DFT results

Calculations on the (11-20) surface of BaCaAu2As2 (space group P-3m1) (6.7 Å film) with HSE06 yield a calculated band gap of 0.20 eV.
With PBEsol, we obtain for BaMgGa3 (space group I-4m2, #119) a calculated band gap of 0.00 eV.
Calculations on CrIr5 (space group P-62m, #189) with optB86b-vdW yield a calculated band gap of 0.00 eV.
With GW (G0W0@r²SCAN), we obtain for NaSrBO3 (space group C2/m, #12) a calculated band gap of 6.50 eV.
Calculations on the (100) face of TiTaCu (space group P4/nmm, #129) (6.4 Å slab) with r²SCAN yield a calculated band gap of 0.00 eV.
Calculations on the (11-20) face of Mo4GaGeC2 (space group P-6m2, #187) (7.7 Å slab) with HISS yield a calculated band gap of 0.00 eV.
Calculations on ZrTaNb6 (space group Amm2, #38) with HSE06 yield a calculated band gap of 0.00 eV.
With r²SCAN+D4, we obtain for the (11-20) surface of KInO2 (space group P63/mmc) (6.6 Å film) a calculated band gap of 2.41 eV.
With mTASK, we obtain for InAl4AsSb3P (space group Cm, #8) a calculated band gap of 2.01 eV.
Calculations on the (110) face of HfFeIrGa (space group F-43m, #216) (4.3 Å slab) with HSE06 yield a calculated band gap of 0.00 eV.
Calculations on Mn3Ge (space group Fm-3m) with PBEsol (remark: doubtful) yield a calculated band gap of 0.00 eV. As measured, Mn3Ge (phase not stated) has a band gap of 0 eV (a metal, no gap).
With LDA, we obtain for the (10-10) face of La6In2Sb (space group P-62m, #189) (15.1 Å slab) a calculated band gap of 0.00 eV.
With HISS+SOC, we obtain for the (010) face of BiIn2GaS6 (space group P2_1/m, #11) (7.6 Å slab) a calculated band gap of 2.97 eV.
With LDA, we obtain for the (11-20) surface of HfTe (space group P-6m2) (7.4 Å film) (remark: doubtful: the gap is so narrow that the bands may be crossed or inverted) a calculated band gap of 0.09 eV.
Calculations on CuAlSeTe (space group Cc, #9) with HSE06 yield a calculated band gap of 2.18 eV.
With PBEsol, we obtain for LaAlSe2 (space group Pmc2_1, #26) (remark: doubtful: the gap is so narrow that the bands may be crossed or inverted) a calculated band gap of 0.02 eV.
With HSE12, we obtain for Zr2Hf4SeS (space group Amm2, #38) a calculated band gap of 0.00 eV.
Calculations on Ti5Mn3In (space group Imm2, #44) with r²SCAN yield a calculated band gap of 0.00 eV.
Calculations on the (001) face of Hf2CrN3 (space group Immm, #71) (9.2 Å slab) with HSE06 yield a calculated band gap of 0.00 eV.
Calculations on the (110) face of LaYInGa (space group P4mm, #99) (7.8 Å slab) with r²SCAN yield a calculated band gap of 0.00 eV.
Calculations on the (101) face of MnFe2Ni3 (space group P4/mmm, #123) (4.8 Å slab) with HSE06 yield a calculated band gap of 0.00 eV.
Calculations on the (110) face of Mg5Ag4Cu (space group P4/mmm, #123) (9.1 Å slab) with PBEsol yield a calculated band gap of 0.00 eV.
With LDA, we obtain for Pd8AgGa2 (space group C2/m, #12) a calculated band gap of 0.00 eV.
With HISS, we obtain for BaThSb2 (space group R-3m, #166) a calculated band gap of 0.39 eV.